Relaxed structures from a DFT study of these cases:
- the reaction Ga* + Cl* + Htfac(g) → Ga(tfac)* + HCl(g) (tfac = trifluoroacetylacetonate) at a top Ga atom (originally bonded to 3 N and 2 Cl) on GaN(0001), with three Cl for every four top Ga atoms
- a top Ga atom (originally bonded to 3 N and 2 Cl) carrying 1 tfac (the surface has 1 Cl fewer; tfac = trifluoroacetylacetonate) on GaN(0001), with three Cl for every four top Ga atoms

They can include metastable forms and reference structures, such as a clean host or a free molecule. Learned potentials proposed many of the starting structures, and made any amorphous part.

A slab (C5Cl8F3Ga48H13N48O2), relaxed in r2SCAN+rVV10 with the first 57 atoms held:
127
Lattice="11.0056 0 0 -5.5028 9.5311 0 0 0 32.5" pbc="T T F"
H 1.829 0.009 6
H -0.906 1.589 6
H 1.829 3.167 6
H 7.332 3.187 6
H 4.597 4.766 6
H 7.332 6.345 6
H 1.829 6.364 6
H -0.906 7.943 6
H 1.829 9.522 6
N 7.339 0.003 7.02
N 4.586 1.589 6.954
N 10.085 1.589 7.02
N 1.836 3.18 7.02
N 7.339 3.174 7.02
N -0.917 4.766 6.954
N 4.582 4.766 7.02
N -3.667 6.357 7.02
N 1.836 6.351 7.02
N -0.921 7.943 7.02
N 4.586 7.943 6.954
N -3.667 9.528 7.02
Ga 3.708 0.068 7.603
Ga 0.917 1.589 7.639
Ga 6.341 1.589 7.603
Ga 3.708 3.109 7.603
Ga -1.795 3.245 7.603
Ga 0.838 4.766 7.603
Ga 6.42 4.766 7.639
Ga -1.795 6.286 7.603
Ga 3.708 6.422 7.603
Ga 0.917 7.943 7.639
Ga 6.341 7.943 7.603
Ga 3.708 9.463 7.603
N 3.668 0 9.56
N 9.171 0 9.56
N 0.917 1.589 9.56
N 6.42 1.589 9.56
N -1.834 3.177 9.56
N 3.668 3.177 9.56
N 0.917 4.766 9.56
N 6.42 4.766 9.56
N -1.834 6.354 9.56
N 3.668 6.354 9.56
N -4.586 7.943 9.56
N 0.917 7.943 9.56
Ga 1.834 0 10.198
Ga 7.337 0 10.198
Ga -0.917 1.589 10.198
Ga 4.586 1.589 10.198
Ga 1.834 3.177 10.198
Ga 7.337 3.177 10.198
Ga -0.917 4.766 10.198
Ga 4.586 4.766 10.198
Ga -3.669 6.354 10.198
Ga 1.834 6.354 10.198
Ga -0.917 7.943 10.198
Ga 4.586 7.943 10.198
N -0.917 1.597 12.14
N 1.836 3.174 12.135
N 7.332 3.171 12.145
N -0.918 4.773 12.116
N 7.302 6.343 12.125
N 1.858 6.355 12.134
N -0.902 7.943 12.134
N -3.646 9.52 12.136
N 7.337 0.003 12.153
N 4.581 1.591 12.17
N 4.577 4.75 12.158
N 4.579 7.962 12.154
Ga 0.916 4.774 12.746
Ga -1.86 6.356 12.721
Ga 9.167 0.022 12.818
Ga 0.927 1.573 12.751
Ga 6.418 1.586 12.822
Ga -1.835 3.199 12.771
Ga 3.652 3.169 12.83
Ga 6.409 4.748 12.809
Ga 3.692 6.357 12.806
Ga -4.589 7.947 12.788
Ga 0.936 7.931 12.788
Ga -1.816 9.518 12.815
N -1.895 6.356 14.622
N 0.94 1.556 14.667
N -1.823 3.246 14.713
N 0.907 4.788 14.669
N 0.958 7.907 14.726
N -4.582 7.957 14.723
N 9.176 0.077 14.795
N 6.414 1.588 14.778
N 3.604 3.159 14.829
N 6.396 4.733 14.751
N 3.722 6.371 14.759
N -1.783 9.488 14.788
Ga -0.874 1.684 15.327
Ga 1.73 3.188 15.347
Ga -0.905 4.851 15.332
Ga 7.309 6.348 15.346
Ga -0.882 7.85 15.324
Ga 4.592 1.589 15.434
Ga 7.353 3.177 15.42
Ga 1.875 6.322 15.386
Ga 4.608 7.99 15.413
Ga -3.646 9.517 15.386
Ga 1.826 9.525 15.444
Ga 4.574 4.755 15.45
O 5.012 3.916 17.104
O 4.68 1.108 17.246
Cl 0.117 2.94 17.151
Cl -0.55 6.418 17.161
Cl 2.405 5.368 17.338
Cl 1.893 0.264 17.524
Cl 7.863 2.803 17.508
Cl 7.337 6.252 17.495
Cl 1.613 9.031 17.536
Cl 4.625 8.187 17.552
C 4.873 3.906 18.377
C 4.658 1.446 18.468
H 4.829 6.041 18.624
F -1.127 8.636 18.929
C 4.727 2.69 19.05
C 4.917 5.135 19.207
C 4.536 0.293 19.492
H 5.882 5.146 19.725
H 4.139 5.092 19.97
H 4.67 2.726 20.128
F 5.635 0.25 20.265
F 3.49 0.514 20.308

A slab (C5Cl8F3Ga48H13N48O2), relaxed in r2SCAN+rVV10 with the first 57 atoms held:
127
Lattice="11.0056 0 0 -5.5028 9.5311 0 0 0 32.5" pbc="T T F"
H 1.829 0.009 6
H -0.906 1.589 6
H 1.829 3.167 6
H 7.332 3.187 6
H 4.597 4.766 6
H 7.332 6.345 6
H 1.829 6.364 6
H -0.906 7.943 6
H 1.829 9.522 6
N 7.339 0.003 7.02
N 4.586 1.589 6.954
N 10.085 1.589 7.02
N 1.836 3.18 7.02
N 7.339 3.174 7.02
N -0.917 4.766 6.954
N 4.582 4.766 7.02
N -3.667 6.357 7.02
N 1.836 6.351 7.02
N -0.921 7.943 7.02
N 4.586 7.943 6.954
N -3.667 9.528 7.02
Ga 3.708 0.068 7.603
Ga 0.917 1.589 7.639
Ga 6.341 1.589 7.603
Ga 3.708 3.109 7.603
Ga -1.795 3.245 7.603
Ga 0.838 4.766 7.603
Ga 6.42 4.766 7.639
Ga -1.795 6.286 7.603
Ga 3.708 6.422 7.603
Ga 0.917 7.943 7.639
Ga 6.341 7.943 7.603
Ga 3.708 9.463 7.603
N 3.668 0 9.56
N 9.171 0 9.56
N 0.917 1.589 9.56
N 6.42 1.589 9.56
N -1.834 3.177 9.56
N 3.668 3.177 9.56
N 0.917 4.766 9.56
N 6.42 4.766 9.56
N -1.834 6.354 9.56
N 3.668 6.354 9.56
N -4.586 7.943 9.56
N 0.917 7.943 9.56
Ga 1.834 0 10.198
Ga 7.337 0 10.198
Ga -0.917 1.589 10.198
Ga 4.586 1.589 10.198
Ga 1.834 3.177 10.198
Ga 7.337 3.177 10.198
Ga -0.917 4.766 10.198
Ga 4.586 4.766 10.198
Ga -3.669 6.354 10.198
Ga 1.834 6.354 10.198
Ga -0.917 7.943 10.198
Ga 4.586 7.943 10.198
N -0.917 1.597 12.14
N 1.836 3.174 12.135
N 7.332 3.171 12.144
N -0.918 4.773 12.115
N 7.302 6.343 12.125
N 1.857 6.355 12.134
N -0.902 7.943 12.134
N -3.646 9.52 12.136
N 7.338 0.003 12.153
N 4.581 1.591 12.169
N 4.577 4.75 12.158
N 4.579 7.962 12.154
Ga 0.916 4.774 12.746
Ga -1.861 6.356 12.721
Ga 9.168 0.022 12.819
Ga 0.927 1.574 12.752
Ga 6.418 1.586 12.823
Ga -1.835 3.198 12.772
Ga 3.652 3.169 12.83
Ga 6.409 4.748 12.81
Ga 3.692 6.357 12.806
Ga -4.589 7.947 12.789
Ga 0.936 7.931 12.788
Ga -1.816 9.518 12.815
N -1.895 6.357 14.622
N 0.94 1.556 14.667
N -1.823 3.247 14.713
N 0.907 4.787 14.669
N 0.958 7.907 14.725
N -4.582 7.956 14.724
N 9.176 0.077 14.796
N 6.414 1.588 14.779
N 3.605 3.158 14.829
N 6.395 4.733 14.751
N 3.722 6.371 14.758
N -1.783 9.488 14.788
Ga -0.874 1.684 15.329
Ga 1.731 3.188 15.349
Ga -0.905 4.851 15.332
Ga 7.309 6.348 15.348
Ga -0.882 7.85 15.323
Ga 4.592 1.589 15.435
Ga 7.352 3.177 15.421
Ga 1.874 6.322 15.386
Ga 4.608 7.99 15.414
Ga -3.646 9.517 15.387
Ga 1.827 9.525 15.445
Ga 4.573 4.755 15.452
O 5.015 3.909 17.103
O 4.679 1.1 17.246
Cl 0.116 2.937 17.152
Cl -0.545 6.416 17.16
Cl 2.41 5.358 17.335
Cl 1.891 0.261 17.525
Cl 7.865 2.796 17.507
Cl 7.341 6.246 17.497
Cl 1.616 9.026 17.537
Cl 4.626 8.178 17.554
C 4.879 3.898 18.378
C 4.663 1.439 18.469
H 4.845 6.034 18.623
F -1.127 8.63 18.928
C 4.737 2.682 19.05
C 4.917 5.128 19.207
C 4.539 0.286 19.493
H 5.871 5.132 19.745
H 4.124 5.091 19.955
H 4.684 2.718 20.129
F 5.638 0.24 20.266
F 3.493 0.508 20.309

A slab (C5Cl8F3Ga48H13N48O2), relaxed in r2SCAN+rVV10 with the first 57 atoms held:
127
Lattice="11.0056 0 0 -5.5028 9.5311 0 0 0 32.5" pbc="T T F"
H 1.829 0.009 6
H -0.906 1.589 6
H 1.829 3.167 6
H 7.332 3.187 6
H 4.597 4.766 6
H 7.332 6.345 6
H 1.829 6.364 6
H -0.906 7.943 6
H 1.829 9.522 6
N 7.339 0.003 7.02
N 4.586 1.589 6.954
N 10.085 1.589 7.02
N 1.836 3.18 7.02
N 7.339 3.174 7.02
N -0.917 4.766 6.954
N 4.582 4.766 7.02
N -3.667 6.357 7.02
N 1.836 6.351 7.02
N -0.921 7.943 7.02
N 4.586 7.943 6.954
N -3.667 9.528 7.02
Ga 3.708 0.068 7.603
Ga 0.917 1.589 7.639
Ga 6.341 1.589 7.603
Ga 3.708 3.109 7.603
Ga -1.795 3.245 7.603
Ga 0.838 4.766 7.603
Ga 6.42 4.766 7.639
Ga -1.795 6.286 7.603
Ga 3.708 6.422 7.603
Ga 0.917 7.943 7.639
Ga 6.341 7.943 7.603
Ga 3.708 9.463 7.603
N 3.668 0 9.56
N 9.171 0 9.56
N 0.917 1.589 9.56
N 6.42 1.589 9.56
N -1.834 3.177 9.56
N 3.668 3.177 9.56
N 0.917 4.766 9.56
N 6.42 4.766 9.56
N -1.834 6.354 9.56
N 3.668 6.354 9.56
N -4.586 7.943 9.56
N 0.917 7.943 9.56
Ga 1.834 0 10.198
Ga 7.337 0 10.198
Ga -0.917 1.589 10.198
Ga 4.586 1.589 10.198
Ga 1.834 3.177 10.198
Ga 7.337 3.177 10.198
Ga -0.917 4.766 10.198
Ga 4.586 4.766 10.198
Ga -3.669 6.354 10.198
Ga 1.834 6.354 10.198
Ga -0.917 7.943 10.198
Ga 4.586 7.943 10.198
N 1.858 0.003 12.134
N 7.302 0.007 12.125
N 10.09 1.581 12.114
N 1.836 3.176 12.135
N 7.332 3.187 12.144
N -0.92 4.757 12.141
N 1.856 6.369 12.135
N 4.599 7.942 12.136
N 4.575 1.604 12.16
N 4.583 4.763 12.167
N 7.337 6.347 12.153
N -0.922 7.923 12.152
Ga 0.927 4.78 12.746
Ga 3.642 9.529 12.721
Ga 0.916 1.58 12.752
Ga 6.409 1.606 12.804
Ga 3.652 3.184 12.83
Ga 9.17 3.156 12.772
Ga 6.418 4.768 12.828
Ga -1.838 6.332 12.819
Ga 3.687 6.367 12.815
Ga 0.914 7.938 12.794
Ga -4.567 7.954 12.782
Ga -1.811 9.528 12.807
N 3.607 9.53 14.622
N 0.906 1.567 14.673
N 6.396 1.621 14.748
N 9.182 3.107 14.712
N 0.941 4.798 14.663
N 0.92 7.929 14.727
N -4.544 7.978 14.722
N 3.605 3.196 14.829
N 6.413 4.766 14.782
N -1.83 6.278 14.796
N 3.72 6.396 14.788
N -1.781 9.513 14.759
Ga 7.309 0.007 15.347
Ga 10.1 1.503 15.335
Ga 1.731 3.168 15.348
Ga -0.873 4.67 15.326
Ga 4.621 8.035 15.321
Ga 1.874 0.031 15.388
Ga 4.574 1.599 15.45
Ga 7.352 3.176 15.421
Ga 4.591 4.765 15.437
Ga 1.857 6.367 15.386
Ga 7.329 6.361 15.444
Ga -0.896 7.895 15.417
O 5.014 2.44 17.103
Cl 0.115 3.418 17.15
O 4.678 5.25 17.248
Cl 4.955 9.465 17.16
Cl 2.407 0.991 17.338
Cl 7.338 0.106 17.496
Cl 7.864 3.554 17.508
Cl 1.891 6.09 17.524
Cl -3.89 6.858 17.536
Cl -0.878 7.701 17.556
C 4.877 2.451 18.377
C 4.661 4.91 18.47
H 4.831 0.315 18.624
F 4.376 7.25 18.931
C 4.734 3.666 19.051
C 4.92 1.221 19.207
C 4.538 6.063 19.495
H 5.884 1.209 19.726
H 4.141 1.265 19.97
H 4.681 3.629 20.129
F 3.492 5.84 20.311
F 5.637 6.107 20.267

A slab (C5Cl8F3Ga48H13N48O2), relaxed in r2SCAN+rVV10 with the first 57 atoms held:
127
Lattice="11.0056 0 0 -5.5028 9.5311 0 0 0 32.5" pbc="T T F"
H 1.829 0.009 6
H -0.906 1.589 6
H 1.829 3.167 6
H 7.332 3.187 6
H 4.597 4.766 6
H 7.332 6.345 6
H 1.829 6.364 6
H -0.906 7.943 6
H 1.829 9.522 6
N 7.339 0.003 7.02
N 4.586 1.589 6.954
N 10.085 1.589 7.02
N 1.836 3.18 7.02
N 7.339 3.174 7.02
N -0.917 4.766 6.954
N 4.582 4.766 7.02
N -3.667 6.357 7.02
N 1.836 6.351 7.02
N -0.921 7.943 7.02
N 4.586 7.943 6.954
N -3.667 9.528 7.02
Ga 3.708 0.068 7.603
Ga 0.917 1.589 7.639
Ga 6.341 1.589 7.603
Ga 3.708 3.109 7.603
Ga -1.795 3.245 7.603
Ga 0.838 4.766 7.603
Ga 6.42 4.766 7.639
Ga -1.795 6.286 7.603
Ga 3.708 6.422 7.603
Ga 0.917 7.943 7.639
Ga 6.341 7.943 7.603
Ga 3.708 9.463 7.603
N 3.668 0 9.56
N 9.171 0 9.56
N 0.917 1.589 9.56
N 6.42 1.589 9.56
N -1.834 3.177 9.56
N 3.668 3.177 9.56
N 0.917 4.766 9.56
N 6.42 4.766 9.56
N -1.834 6.354 9.56
N 3.668 6.354 9.56
N -4.586 7.943 9.56
N 0.917 7.943 9.56
Ga 1.834 0 10.198
Ga 7.337 0 10.198
Ga -0.917 1.589 10.198
Ga 4.586 1.589 10.198
Ga 1.834 3.177 10.198
Ga 7.337 3.177 10.198
Ga -0.917 4.766 10.198
Ga 4.586 4.766 10.198
Ga -3.669 6.354 10.198
Ga 1.834 6.354 10.198
Ga -0.917 7.943 10.198
Ga 4.586 7.943 10.198
N 4.59 1.567 12.138
N 7.347 3.168 12.131
N 4.592 4.754 12.111
N 1.828 6.368 12.128
N 7.327 6.362 12.145
N 4.579 7.956 12.128
N 1.827 9.528 12.137
N 1.839 0.019 12.158
N -0.895 1.586 12.158
N 1.834 3.183 12.152
N -0.928 4.769 12.153
N -0.926 7.924 12.159
Ga 3.676 6.348 12.723
Ga 9.158 0.007 12.793
Ga 0.933 1.603 12.843
Ga 6.422 1.586 12.789
Ga -1.828 3.169 12.801
Ga 3.687 3.164 12.762
Ga 0.912 4.785 12.777
Ga 6.42 4.752 12.755
Ga -1.856 6.342 12.829
Ga 0.91 7.949 12.804
Ga 6.405 7.964 12.776
Ga -1.827 9.517 12.818
N 3.693 6.333 14.633
N 9.147 0.011 14.736
N 6.434 1.583 14.726
N 3.726 3.153 14.687
N 9.18 3.16 14.743
N 6.407 4.732 14.675
N 0.917 4.821 14.716
N 0.904 7.943 14.748
N 6.374 7.99 14.715
N 0.967 1.643 14.845
N -1.909 6.321 14.817
N -1.816 9.499 14.777
Ga 4.582 4.78 15.337
Ga 1.895 6.384 15.345
Ga 7.22 6.356 15.341
Ga 4.53 7.925 15.344
Ga -0.912 1.588 15.422
Ga 4.621 1.557 15.385
Ga 7.341 3.173 15.366
Ga 1.91 3.274 15.351
Ga -0.912 4.742 15.427
Ga -0.924 7.899 15.442
Ga -3.653 9.528 15.439
Ga 1.816 9.52 15.449
O 6.362 0.447 17.096
O 3.868 1.828 17.109
Cl 2.803 4.55 17.135
Cl 2.913 7.702 17.139
Cl 5.83 6.227 17.183
Cl 10.029 1.098 17.53
Cl 7.172 3.335 17.524
Cl -0.511 4.287 17.504
Cl -3.592 9.017 17.545
Cl -0.681 7.463 17.556
C 4.033 1.55 18.347
C 6.27 0.49 18.37
F 1.773 2.293 18.668
H 8.325 0.149 18.89
C 5.1 0.973 18.977
C 7.331 0.023 19.3
C 2.916 2.038 19.294
H 1.665 8.488 19.493
F 3.318 3.171 19.906
H 5.044 0.899 20.053
H 7.244 0.552 20.246
F 2.674 1.136 20.255
